a-HfO$_2$-coated a-In$_3$GaZn$_2$O$_8$, O vacancy (charge +2; 0.5 Å into the amorphous In3GaZn2O8 from the interface; nearest its centre are Zn at 2.1 Å, Hf at 2.2 Å and Ga at 2.4 Å) in a stack
functional: PBEsol on HSE06 geometries
remark: atoms' shifts narrowly missed their lab check; one small model of the interface; includes a wider rearrangement of the stack
defect-induced initial-state ΔE$_B$(Zn 2p) for one atom at a distance of 3.7 Å from the defect center: 0.15 eV
defect-induced initial-state ΔE$_B$(O 1s) for one atom at a distance of 3.7 Å from the defect center: 0.19 eV
defect-induced initial-state ΔE$_B$(Hf 4f) for one atom at a distance of 3.9 Å from the defect center: 0.26 eV
defect-induced initial-state ΔE$_B$(Zn 2p) for one atom at a distance of 4.0 Å from the defect center: 0.03 eV